LaBrClI (space group P-1) (2 + 2 superlattice) was studied in MACE-MPA-0 (machine-learned potential), where its ΔEf equals -2.2 eV atom⁻¹.
tetragonal Sr3CaCu2Sb2 (space group P-4m2, #115) was studied in GGA-PBEsol, where its ΔEf equals -0.5 eV atom⁻¹.
Within GGA-PBEsol, orthorhombic BaSrCaSnO (space group Pmmm, #47) (3 + 3 superlattice) is found to have a ΔEf of -1.5 eV atom⁻¹.
Within GGA-PBEsol, tetragonal NbPd (space group P4/nmm, #129) is found to have a ΔEf of -0.3 eV atom⁻¹.
Within r²SCAN, orthorhombic ordered Mg0.5Cd0.5At2 (space group P222_1, #17) (4 + 4 superlattice) is found to have a ΔEf of -1.0 eV atom⁻¹.
Within r²SCAN, tetragonal BaO2 (space group I4/mmm) is found to have a ΔEf of -2.1 eV atom⁻¹. In the lab, it shows a formation enthalpy of -2.2 eV/atom.
Within PET-MAD-S 1.6 (machine-learned potential), tetragonal MgGeSbAs (space group P-4, #81) (2 + 2 superlattice) is found to have a ΔEf of -0.2 eV atom⁻¹.
TiNiPt2AlGa (space group Pmm2) (2 + 2 superlattice) was studied in HSE (remark: doubtful: it includes the strain energy of another functional's geometry), where its ΔEf equals -0.8 eV atom⁻¹.
Within r²SCAN, anti-CdI2-type Ti2O (space group P-3m1, #164) is found to have a ΔEf of -2.0 eV atom⁻¹.
Within r²SCAN, orthorhombic MoSi (space group Pnma, #62) is found to have a ΔEf of -0.2 eV atom⁻¹.
monoclinic Al2SeSCl2 (space group Pm, #6) was studied in TPSS (remark: doubtful: it includes the strain energy of another functional's geometry), where its ΔEf equals -1.2 eV atom⁻¹.
hexagonal CaZnOS (space group P6_3mc, #186) was studied in GGA-PBEsol, where its ΔEf equals -1.9 eV atom⁻¹.
tetragonal BaEuCu2Se2F2 (space group P4mm, #99) (1 + 1 superlattice) was studied in GGA-PBEsol, where its ΔEf equals -2.0 eV atom⁻¹.
Within r²SCAN, tetragonal La2Au8InAg (space group P-4m2, #115) (1 + 1 superlattice) is found to have a ΔEf of -0.5 eV atom⁻¹.
Within GGA-PBEsol, tetragonal Sc2Ag2Cu2InGa (space group P-4m2, #115) (2 + 2 superlattice) is found to have a ΔEf of -0.3 eV atom⁻¹.
Within GGA-PBEsol, YbNiPtAs2 (space group Cmme) (1 + 1 superlattice) is found to have a ΔEf of -0.7 eV atom⁻¹.
hexagonal AgHgGa2O4 (space group P-6m2, #187) was studied in r²SCAN, where its ΔEf equals -1.4 eV atom⁻¹.
Within r²SCAN, tetragonal TiNbAl2 (space group P4/mmm, #123) (1 + 1 superlattice) is found to have a ΔEf of -0.4 eV atom⁻¹.
A two-dimensional (2D) nanosheet of Ti2PSe2 was studied in HSE06+D3(BJ) (remark: doubtful: it includes the strain energy of another functional's geometry), where its ΔEf equals -1.2 eV atom⁻¹.
trigonal NaAgCdSeS (space group P3m1, #156) (1 + 1 superlattice) was studied in r2SCAN-L, where its ΔEf equals -0.7 eV atom⁻¹.
YCu2Ni2In (space group Imm2) (1 + 1 superlattice) was studied in vdW-DF-cx (remark: doubtful: it includes the strain energy of another functional's geometry), where its ΔEf equals -0.3 eV atom⁻¹.
orthorhombic La2CuAuIn2Ga4 (space group Pmm2, #25) (1 + 1 superlattice) was studied in GGA-PBEsol, where its ΔEf equals -0.6 eV atom⁻¹.
Within PET-OMat-S (machine-learned potential), tetragonal ordered InBr0.5Cl0.5 (space group P4/mmm, #123) (1 + 1 superlattice) is found to have a ΔEf of -0.9 eV atom⁻¹.
Within PET-OMat-S (machine-learned potential), CsKTlGaPb2 (space group Pmm2) (1 + 1 superlattice) is found to have a ΔEf of -0.1 eV atom⁻¹.
tetragonal GdZr2Pd2 (space group I4/mmm, #139) was studied in GGA-PBEsol, where its ΔEf equals -0.4 eV atom⁻¹.
Within r²SCAN, BaGa3Si (space group I4mm) is found to have a ΔEf of -0.4 eV atom⁻¹.
Within SCAN, Ti2Rh (space group I4/mmm) (remark: doubtful: it includes the strain energy of another functional's geometry) is found to have a ΔEf of -0.7 eV atom⁻¹.
hexagonal YLu (space group P-6m2, #187) (3 + 3 superlattice) was studied in r2SCAN-L (remark: doubtful: it includes the strain energy of another functional's geometry), where its ΔEf equals 0.0 eV atom⁻¹.
rhombohedral Sc2NAs (space group R-3m, #166) was studied in HSE (remark: doubtful: it includes the strain energy of another functional's geometry), where its ΔEf equals -1.6 eV atom⁻¹.
tetragonal La2FeRuAl6 (space group P4/mmm, #123) (1 + 1 superlattice) was studied in HSE (remark: doubtful: it includes the strain energy of another functional's geometry), where its ΔEf equals -0.5 eV atom⁻¹.
LaAgCdP2 (space group P3m1) was studied in RPA@r2SCAN, where its ΔEf equals -0.7 eV atom⁻¹.
Within GGA-PBEsol, monoclinic MnZnMo2O8 (space group P2, #3) (1 + 1 superlattice) is found to have a ΔEf of -1.9 eV atom⁻¹.